Computed values

## Zr2Co2Al (P4/mbm)
PET-OMat-S (machine-learned potential) results
elastic constant C44: 54.39 GPa
Poisson's ratio (Hill average): 0.357
longitudinal speed of sound in a polycrystal: 5.382 km/s
transverse speed of sound in a polycrystal: 2.540 km/s
elastic Debye temperature: 337.0 K

## TaWMo2C4 (P3m1)
PET-OMat-S (machine-learned potential) results
energy of formation: -0.2 eV per atom

## InGeO$_3$ (P$\bar{3}$1m), As-on-Ge substitution, 1 out of 6
LDA results
remark: doubtful: it includes the strain energy of another functional's geometry
substitution energy: 2.3 eV

## GeTi$_3$O$_8$ (P2/m)
HSE03 results
computed widest gap near the Fermi level: 2.837 eV
computed gap between filled and empty levels: 2.837 eV

## Hf2ZrTaSe8 (Pm), sheet, 1 layer
r2SCAN+D3(BJ) results
cleavage energy: 0.4 J/m²

## indium pyrosilicate (In$_2$Si$_2$O$_7$) (C2/m), Nb-on-Si substitution, doped with 12.5% niobium
HSE06 results
computed widest gap near the Fermi level: 4.305 eV
computed gap between filled and empty levels: 0.000 eV

## SrAgCrSe3 (P21/m), neutral Se-on-Ag antisite, 24-atom cell
AM05+U results
remark: doubtful: the moment doesn't fit the electron count, so bands are partly filled on this k-mesh
computed gap between filled and empty levels: 0.000 eV

## Sc$_3$PdNi$_2$ (P4/mmm), Co-on-Ni substitution, 1 out of 8
r2SCAN results
substitution energy: 0.5 eV

## TaMn(110) surface (Pm$\bar{3}$m), 8.6 Å thin film
PBEsol results
work function: 4.8 eV

## Nb$_3$Au$_2$ (I4/mmm), Pt-on-Nb substitution (next to 2 Au and 12 Nb), 1 out of 15
LDA results
remark: doubtful: it includes the strain energy of another functional's geometry
substitution energy: 0.0 eV

## Ga$_8$Sb$_7$P (P3m1)
PET-OMat-S (machine-learned potential) results
longitudinal speed of sound in a polycrystal: 4.032 km/s
transverse speed of sound in a polycrystal: 2.362 km/s
elastic Debye temperature: 254.5 K

## Cs$_2$TaBrI$_5$ (I4mm), S-on-Br substitution, 1 out of 4
OFR2 results
density of states within about 0.4 eV of the Fermi level: 0.667 states/eV per atom